Simulation summary

[r2SCAN+rVV10] chalcopyrite BeSnAs2: elastic shear modulus = 47 GPa, elastic modulus = 115 GPa
[r2SCAN+rVV10] Ag2Al2SeS3 (C2): density = 4.25 g/cm3, decomposition energy ΔE_d (compound minus competing phases) = 3 meV/atom, cohesive energy = 4.07 eV/atom